DFT results

[DFT (r2SCAN)] Mo2C (space group Pbcn), Ni on Mo's site, rich limits set by the pure elements or spontaneous vacancies, ignoring other compounds (remark: not checked against measurements): dissolution energy of Ni from bulk Ni (Mo-rich) = 1.14 eV, dissolution energy of Ni from bulk Ni (C-rich) = 0.88 eV
[optB88-vdW//rev-vdW-DF2] SiH3I adsorbate on Si-terminated RhSi(011) with the MnP structure (lattice axes b < a < c) (remark: the same calculation in rev-vdW-DF2 missed its lab check; a pose with a barely broken bond is lower; some starts fell apart, so it may be short-lived): adsorbate binding energy (negative = attractive) = -0.71 eV, formation energy E_f with respect to gaseous SiH4, HI and H2 = -1.38 eV
[r2SCAN+rVV10] methylated amorphous SiO2 (a model of SiOCH), with 2.8 Si-CH3 and 1.4 OH per nm², Si2Cl6 adsorbed, 1.45 nm² cell (remark: one patch of a glass that a learned potential made; the slab may have a lower form): adsorption-induced dipole moment per cell, positive if its positive end points away from the surface = -0.01 e Å, zero-point energy correction to the adsorption energy = 0.01 eV, adsorption entropy ΔS_ads at 250 °C and 1 bar, harmonic approximation = -170 J/(mol K)
[DFT (r2SCAN)] amorphous In-Ga-Zn-O (In:Ga:Zn = 4:2:3), H atom (neighbours In at 1.85 Å (which has 5 O), In at 2.23 Å (5 O); nearest O at 2.62 and 2.67 Å) at an O vacancy holding two H (charge 0; as two H on metals; the missing O was bonded to 4 In; nearest metals In at 2.1 Å, In at 2.2 Å, In at 2.6 Å, In at 2.6 Å and In at 3.3 Å) (remark: such values missed their lab check, which had only other elements; a learned potential made the glass): ²H quadrupolar coupling constant (C_Q) = 0.035 MHz, EFG tensor asymmetry = 0.19
[scalar-relativistic r2SCAN] free pair of neutral oxygen and silver atoms, lowest electronic state found, positive when Ag carries the partial positive charge: dipole at 0.2 Å internuclear separation = -0.19 D, dipole at 0.25 Å internuclear separation = 2.64 D, dipole at 0.3 Å internuclear separation = 2.49 D, dipole at 0.35 Å internuclear separation = 2.25 D, dipole at 0.4 Å internuclear separation = 1.75 D, dipole at 0.45 Å internuclear separation = -2.39 D
[RPBE//rev-vdW-DF2] AlH2 adsorbed on Al/Ni-terminated NiAl(110) (remark: the same calculation in rev-vdW-DF2 missed its lab check): formation energy with respect to solid Al and gas-phase H2 = -0.36 eV
[B2GP-PLYP-D3(BJ)//ωB97X-D3(BJ)] the gas-phase dissociative ionization e⁻ + SnH2(iPr) → SnH2⁺ (as loosely held pieces) + iPr + 2 e⁻ (remark: not checked against measurements): thermochemical threshold at 0 K = 9.02 eV
[r2SCAN-D4//PBE0-D3(BJ)] gaseous MoF5, 10 Pa mixed with 100 Pa of N2 (remark: not checked against measurements; a ground state's spin is unsure): log10 of the thermodynamic equilibrium fraction of formula units found as monomers at T = 100 °C = -1.9, log10 of the thermodynamic equilibrium fraction of formula units found as monomers at T = 200 °C = 0.0, log10 of the thermodynamic equilibrium fraction of formula units found as monomers at T = 300 °C = 0.0, log10 of the thermodynamic equilibrium fraction of formula units found as monomers at T = 400 °C = 0.0
[r2SCAN on r2SCAN+rVV10 geometries] bare (0001) face of beta-Si3N4, Cl atom (bonded to Al, and to Si of the surface) of intact adsorbed AlMe2Cl, adsorbed at a surface density of 0.67 × 10¹⁴ per cm² (remark: the surface is metastable, as it has a lower form; at best metastable, as a reacted form is lower): ground-state QTAIM charge of Cl = -0.78 e, Bader charge of Cl with the core hole (hole charge included) = -0.04 e, ΔN_Bader of the adsorbate (core-hole state minus ground state, overestimates charge transfer) = 0.22
[r2SCAN+rVV10] MoO2Cl2 on clean InP(110), 0.68 intact molecules per nm²: shortest Mo_ads–P_surf bond distance = 2.56 Å, shortest O_ads–In_surf bond distance = 2.36 Å, largest adsorption-induced change in Mo-Cl bond length = 0.176 Å, largest adsorption-induced change in Mo-O bond length = 0.060 Å
[rev-vdW-DF2] Langmuir–Hinshelwood step EtCp_ad + O_ad → cyclo[C(CH2CH2)CHCHCHCH]_ad + OH_ad on Ru(10-11) (remark: not checked against measurements): ΔE of reaction with adsorbates at infinite separation = 0.28 eV
[CCSD(T)//ωB97X-D3(BJ)] gas-phase dissociation tBuCl → CH3CCl(CH2)CH3 + H, parent molecule: tert-butyl chloride (remark: not checked against measurements): dissociation energy at 0 K = 4.32 eV
[rev-vdW-DF2] pristine Ta(110), ordered monolayer of the carboxylic acid C9H18O2 (R-COOH → RCOO* + ½ H2, R = octyl), surface density 4.35 molecules per nm², 1 in each cell (remark: this kind of calculation missed its lab check; such tilts were far too large; a carboxylate has bent over, and binds through its carbon too): inclination of the molecular tails to the surface normal = 39 deg
[DFT (r2SCAN)] ZrB2 (space group P6/mmm), Co on B's site, rich limits set by the pure elements or spontaneous vacancies, ignoring other compounds (remark: not checked against measurements; may not be converged with the cell's size): dissolution energy of Co from bulk Co (Zr-rich) = 1.38 eV, dissolution energy of Co from bulk Co (B-rich) = 2.98 eV
[r2SCAN ΔSCF on r2SCAN+rVV10 geometries] pristine Cu(111), Br atom (in BBr2; bonded to B) of reacted BBr3 (split into BBr2 (on Cu) and Br (on Cu)), adsorbed at a surface density of 1.14 × 10¹⁴ per cm² (remark: its lab check passed, but had no case like this; other products may be lower): Br 3d5/2 binding energy (referenced to the Fermi level, calibrated to one measured line) = 69.23 eV
[PBE0-D3(BJ)] gaseous SiF3CH3: dipole moment μ = 2.43 D, HOMO level = -10.46 eV, theoretical HOMO-LUMO gap = 10.09 eV, zero-point energy (ZPE) = 121.4 kJ/mol, S⦵ at 298 K = 315 J/(mol K)
[HSE06 (relaxed in HSE06)] V_O in a-In-Ga-Zn-O (In:Ga:Zn = 1:3:2), 168-atom supercell, sample 7 (remark: a learned potential made the glass; not checked against measurements; the highest saddle's energy is only estimated): activation energy for long-range migration out of the deepest trap site, charge +2 = 1.38 eV
[PBE0-D3(BJ) on r2SCAN+rVV10 geometries] amorphous phase of Si4O5N2, reaction Si-N + NH3 → Si-NH2 + H-N of one molecule with one Si-N bond, one representative scissile bond of 1.71 Å making angles of 113° and 119° at N, first shells: 1 O and 3 N around the attacked Si, 3 Si around the leaving N (remark: barely checked against measurements; a learned potential made the glass; probably about 0.2 eV too low, to judge by coupled cluster on molecules; the attacked bond doesn't fully break): transition-state energy relative to the gas-phase molecule and pristine glass = 1.98 eV
[DFT-LDA] ZrO2 (polar orthorhombic Pca2₁) doped with Gd on 6.25% of the cation sublattice and charge-balanced by vacancies on 1.56% of O sites, (111) thin film, in-plane biaxial strain +2%, one Zr30Gd2O63 quasirandom supercell, homogeneous ferroelectric switching with the path passing through the tetragonal polymorph (remark: not checked against measurements; the tetragonal structure is distorted): energy barrier to polarisation reversal, ΔE_b = 15.6 meV per formula unit, energy of the switched state relative to the initial state, with the dopant sites unchanged = 8.5 meV per formula unit, P_s along c (ΔP/2) = 43.2 μC/cm2
[HISS] peroxide center from intrinsic hole trapping (q = +2) in InGaZnO4 quenched to the amorphous state at 3 K/ps, on atoms within a few Å of an O site at the top of the valence band, originally bonded to Ga at 1.86 Å, Zn at 1.88 Å, In at 2.10 Å, Zn at 2.15 Å (remark: a learned potential made the glass; not checked against measurements, and a related check on crystals missed; one site in one model): (+2/0) thermodynamic transition level below the conduction band edge = 2.10 eV, (+2/0) thermodynamic transition level above the valence band edge = 1.40 eV
[r2SCAN ΔSCF on HSE06 geometries] β-phase Ga2O3(-201) with an amorphous Al2O3 overlayer, O atom (bonded to 3 Al at 1.77 to 1.93 Å; 3.1 Å from the defect's centre; 3.2 Å into the amorphous Al2O3 from the interface) at an O vacancy with added F (charge +1; 0.9 Å into the amorphous Al2O3 from the interface) in a stack (remark: atoms' shifts narrowly missed their lab check; one small model of the interface; the glass has partly ordered): E_B(O 1s, with defect) − E_B(O 1s, same atom without defect) = 0.66 eV
[ωB97M-V without VV10//ωB97X-D3(BJ)] gaseous Sn(iPr)(NMe2), name: (dimethylamido)(isopropyl)tin: μ = 0.71 D
[DFT (r2SCAN)] amorphous In-Ga-Zn-O (In:Ga:Zn = 5:1:6), O atom (bonded to 1 In and 3 Zn at 1.93 to 2.17 Å), pristine, quenched model 3 (remark: such values missed their lab check; a learned potential made the glass): C_Q(¹⁷O) = -2.07 MHz, EFG tensor asymmetry = 0.72
[HSE06 on r2SCAN+rVV10 geometries] HfO2:Ce (9.38 cat%) in the monoclinic P21/c phase, relaxed lattice parameters and positions (zero stress), one Hf29Ce3O64 SQS, no configurational averaging (remark: not checked against measurements): total energy difference with respect to the polar Pca2_1 polymorph = -49.4 meV per formula unit
[ωB97M(2) with measured sublimation enthalpies and rev-vdW-DF2's formation energy of the solid] reaction Co(acac)2(g) + 2 SiH4(g) → CoSi2(s) + 2 CH2CCHCCH(g) + 3 H2(g) + 4 H2O(g), acac: acetylacetonate (remark: the same calculation in ωB97M-V missed its lab check): reaction enthalpy at 298 K = 5.51 eV
[DFT (r2SCAN)] 180° ferroelectric domain wall lying in the (31-40) plane of wurtzite BeO, IDB* structure, kink-kink separation 3.5 cells, kink-mediated wall motion using the existing kinks, ε_biax = -2% (⊥ polar axis) (remark: not checked against measurements): domain wall energy per unit area = 258.3 mJ/m², activation energy per unit area for moving the entire domain wall one step = 160.2 mJ/m², polarization change from one side of the DW to the other = 260.1 μC/cm2
[PBE0-D3(BJ)//ωB97X-D3(BJ)] gaseous RuH2(CO), name: carbonyldihydridoruthenium (remark: not checked against measurements): vertical ionization potential = 8.57 eV, EA (vertical) = 0.55 eV, adiabatic electron affinity (EA_a) = 1.02 eV, vertical photodetachment energy of the anion = 2.33 eV
[harmonic transition-state theory on RPBE//rev-vdW-DF2] reaction SiCH3* → CH3* + Si* on Si-terminated tetragonal MoSi2(112): log10 of the reverse reaction rate per site in s⁻¹ at unit coverages and 300 °C = -0.2
[r2SCAN-D4//PBE0-D3(BJ)] gas-phase reaction BiH2(OiPr) → BiH3 + Me2CO (remark: not checked against measurements): ΔH‡ (298 K), one step = 179.7 kJ/mol
[DFT (r2SCAN)] amorphous InGaO_x (In/Ga = 2/1), O atom (neighbours Ga at 1.84 Å (which has 3 O), In at 2.10 Å (6 O), In at 2.11 Å (5 O); 3.34 Å from the defect) at an O vacancy (charge +1; the missing O was bonded to 2 In and 2 Ga; nearest metals Ga at 1.8 Å, In at 2.5 Å, Ga at 2.6 Å, In at 2.8 Å and Ga at 3.4 Å) (remark: a learned potential made the glass; it may ionize in a larger cell; this form is never the stable one in HSE06): l = 0 component of the spin population in the atom's PAW augmentation sphere = 0.005 electrons, p-electron spin moment of the atom within its PAW sphere = 0.027 electrons
[RPBE] interstitial O at the (011) twin boundary in MnP-type NiSi, 1.51 solute atoms per nm² (remark: not checked against measurements): E_seg (best site, relative to the matching site in bulk NiSi, negative if bound) = -0.24 eV
[r2SCAN+rVV10 with HSE06 band edges] zinc-blende InSb (space group F-43m), interstitial Ta atom, Δμ_i = 0 for all elements, relative to the elemental phases (remark: an unsure finite-size correction; a lower state may be missing; not checked against measurements): ΔH_f (E_F = E_VBM + E_g/2) = 3.29 eV, stable charge state q at midgap E_F = 2 e